First-principles data

With BEEF-vdW on rev-vdW-DF2 geometries, we obtain for an ordered monolayer of the phosphonic acid C10H6F17O3P (R-PO(OH)2 → RPO3H* + ½ H2, R = 1H,1H,2H,2H-perfluorodecyl) on unfunctionalized RuAl(110) (packing density 3.19 molecules/nm², 2 per supercell) (remark: this kind of calculation missed its lab check; r2SCAN+rVV10's magnetism here may be an artefact; such changes were mostly too negative) a change in work function on coating of 0.02 eV.
Calculations on the reaction AlCl* + H* → Al* + HCl* on Al-terminated D023-ZrAl3(110) with harmonic transition-state theory on RPBE//rev-vdW-DF2 (remark: only an estimate, as no saddle converged) yield a log10 of the forward rate constant in s⁻¹ (200 °C, per site at unit coverages) of -6.1, a log10 of the forward rate constant in s⁻¹ (300 °C, per site at unit coverages) of -2.6, a log10 of the forward rate constant in s⁻¹ (400 °C, per site at unit coverages) of -0.1 and a log10 of the backward rate constant in s⁻¹ (300 °C, per site at unit coverages) of 8.7.
Calculations on an O atom (bonded to 3 Ga; 2.86 Å from the defect) at interstitial H (charge -1; as H on metal; nearest metals Ga at 1.6 Å, Ga at 2.0 Å, Ga at 3.1 Å, Ga at 3.6 Å and Ga at 3.6 Å) in Ga₂O₃ in the amorphous phase with r2SCAN (remark: not checked against measurements; a learned potential made the glass; usually not the lowest form at this charge; without the cell's charged background, about 0.2 eV higher per unit of positive charge; with the core hole its sign may differ) yield an initial-state O 1s binding-energy shift (relative to its element's mean in the defect-free film) of -0.01 eV and an initial-state O 1s binding-energy shift (relative to the same atom without the defect) of 0.01 eV.
Calculations on the boron–vacancy complex (B_Ga–v_Ga) in ZB GaAs (charge 0, spin 3/2, about Cs symmetry, nucleus: As with 1 B at 2.13 Å and 2 Ga at 2.49 to 2.50 Å, with the most spin) with PBEsol on HSE06 geometries (remark: the ground state is unsure; not a gapped ground state in this method) yield a quadrupole coupling eQVzz/h of ⁷⁵As of 27.6 MHz and a net spin on the atom (in its Voronoi cell) of 0.412 electrons.
With r²SCAN+rVV10 on rev-vdW-DF2 geometries, we obtain for an ordered monolayer of the thiol C11H25NS (R-SH → RS* + H*, R = 11-aminoundecyl, H* on a surface anion) on WO₃(001) (monoclinic, clean surface) (packing density 1.84 molecules/nm², 1 per supercell) (remark: not checked against measurements; protons moved, so the layer isn't quite the equation's product) a reaction energy per molecule (from the uncoated surface and the gas, negative if favourable) of -1.89 eV.
Calculations on Pd on Ge's site in diamond-cubic Ge (space group Fd-3m) (at the measured lattice, charge 0, atom: Pd with 4 Ge at 2.37 to 2.41 Å, part of the defect) with r2SCAN (remark: the ground state's spin is unsure) yield a Bader charge of Pd (ground state) of -0.50 e.
With harmonic transition-state theory on RPBE//rev-vdW-DF2, we obtain for the reaction Co(EtCp)2* → Co(cyclo[C(CHCH3)CHCHCHCH])(EtCp)* + H* on Si-terminated CoSi2(111) precovered with 6.1 Co per nm² (1.49 nm² of surface per periodic cell) (remark: may be too fast, as any rise to the separated fragments isn't counted) a log10 of the forward rate constant in s⁻¹ (200 °C) of 8.3, a log10 of the forward rate constant in s⁻¹ (300 °C) of 9.1, a log10 of the forward rate constant in s⁻¹ (400 °C) of 9.7 and a log10 of the reaction probability per collision from the gas (300 °C) of -9.5.
With r2SCAN, we obtain for vanadium (V, which isn't a vacancy) on Al's site in α-Al2O3 (space group R-3c) (net spin 2 μB at charge 0 and 3 μB at charge -1) (remark: this method missed its lab check) a transition level above valence band (0/-1) of 4.35 eV and a transition level below conduction band (0/-1) of 2.80 eV.
With transition-state theory on r²SCAN+rVV10, we obtain for an isolated W adatom on Cu(100) with 25% Ni in the top layer (remark: not checked against measurements; a lower route may have been missed; functionals disagree on its spin; the added element's arrangement is assumed) a rate per path of hopping in the easiest direction (25 °C) of 2.6e-09 s⁻¹, a rate per path of hopping in the easiest direction (100 °C) of 4.8e-05 s⁻¹, a rate per path of hopping in the easiest direction (250 °C) of 3.4 s⁻¹ and a rate per path of hopping in the easiest direction (400 °C) of 1600 s⁻¹.
Calculations on the reactant complex of the gas-phase reaction MoOCl4 + SiH3OSiOSiH3 → MoO(SiCl(OSiH3)2)Cl3 (singlet; second reactant: a molecular model of a twofold Si, which is a silylene; surface modeled: silica) with ωB97X-D3(BJ) yield a Mo-Cl distance (bond that the reaction breaks) of 2.31 Å, a Mo-Cl Mayer bond order (bond that the reaction breaks) of 1.05, a Mo-Si distance (bond that the reaction forms) of 2.83 Å, a Mo-Si Mayer bond order (bond that the reaction forms) of 0.52, a Si-Cl distance (bond that the reaction forms) of 3.26 Å and a Si-Cl Mayer bond order (bond that the reaction forms) of 0.00.
With r2SCAN, we obtain for the zirconium–hydrogen complex (Zr_Y–Hᵢ) in C-type Y₂O₃ (charge 0, C1 symmetry, local vibrational mode: the highest of 3) a harmonic wavenumber of 1169 cm-1 and a harmonic wavenumber (D in place of the defect's H) of 838 cm-1.
With optB88-vdW//rev-vdW-DF2, we obtain for the reaction AlH(Me-amd)* → AlH* + Me-amd* on Al/Cu-terminated θ-CuAl2(101) (Me-amd: N,N'-dimethylacetamidinate) (remark: the same calculation in rev-vdW-DF2 missed its lab check) an activation barrier from the adsorbed reactant of 0.85 eV.